First-principles data

| crystal | symmetry | case | functional | remark | substitution energy E_sub [eV] |
|---|---|---|---|---|---|
| InScYN3 | C2 | Ti-for-In substitution (site 1 of 2), sublattice concentration 1/6 | HSE | doubtful: it includes the strain energy of another functional's geometry | -3.1 |
| In7NP6 | Cm | As-for-P substitution (site 3 of 3), sublattice concentration 1/12 | r²SCAN+D3(BJ)-ATM | - | 0.0 |
| Ga2Au | I4/mmm | Zn-for-Ga substitution, 1-in-16 doping, with -1% equibiaxial strain parallel to (001) | r²SCAN+D3(BJ) | doubtful: it includes the strain energy of another functional's geometry | 0.1 |
| NbIr3 | Pm-3m | Fe substituting for Nb, 1 in 8 | r²SCAN+rVV10 | - | 2.3 |
| ZnNiAs | F-43m | Ag-for-Ni substitution, sublattice concentration 1/8 | GGA-PBEsol | - | 1.1 |
| Ba2SH2 | P-3m1 | Se-for-S substitution, sublattice concentration 1/6 | HSE | - | 0.1 |
| Al5InSb6 | P3m1 | Pb-for-In substitution, sublattice concentration 1/4 | vdW-DF2 | doubtful: it includes the strain energy of another functional's geometry | 0.9 |
| Pb2Ti6O | P-3m1 | Bi-for-Pb substitution, sublattice concentration 1/6 | rMS-RPBEl | doubtful: it includes the strain energy of another functional's geometry | -0.1 |
| PtIn2 | Fm-3m | Pb substituting for In, 1 in 16 | GGA-PBEsol | - | 0.6 |
| Mn6ZnGeN2 | P4/mmm | Mg substituting for Zn, 1 in 4 | MACE-MPA-0 (machine-learned potential) | - | 0.3 |
| Sc2S3 | Fddd | Sn-for-Sc substitution (site 2 of 2), sublattice concentration 1/16 | r²SCAN | - | 5.0 |
| Rh6LaSi3Sb | P-6m2 | Pb-for-Si substitution, sublattice concentration 1/9 | GGA-PBEsol | - | 2.2 |